Simulation summary

Q: What does r²SCAN give for Sr5Cu3 in #140?
A: The real dielectric function ε_1(633 nm) is -8.6 and the imaginary dielectric function ε_2(633 nm) is 8.3.

Task: estimate the r²SCAN result for Cu2InGa3 in #115.
Answer: real dielectric function ε_1(633 nm) -5.0 and imaginary dielectric function ε_2(633 nm) 34

Task: estimate the r2SCAN+rVV10 result for BaScAu2Sb2 in #164.
Answer: real dielectric function ε_1(633 nm) 4.6 and imaginary dielectric function ε_2(633 nm) 19

Task: estimate the r²SCAN result for Mg3Ir in #185.
Answer: real dielectric function ε_1(633 nm) -3.3 and imaginary dielectric function ε_2(633 nm) 17

Q: What does r²SCAN give for Ag5Au6Al in #65?
A: The real dielectric function ε_1(633 nm) is -15 and the imaginary dielectric function ε_2(633 nm) is 4.4.

Q: What does r²SCAN give for Y2Ag7Al3 in #10?
A: The real dielectric function ε_1(633 nm) is -6.5 and the imaginary dielectric function ε_2(633 nm) is 9.8.

Task: estimate the r²SCAN result for MgZr in P-3m1.
Answer: real dielectric function ε_1(633 nm) -11 and imaginary dielectric function ε_2(633 nm) 23

Q: What does r²SCAN give for Y3Au4Ge2 in #12?
A: The real dielectric function ε_1(633 nm) is -3.3 and the imaginary dielectric function ε_2(633 nm) is 18.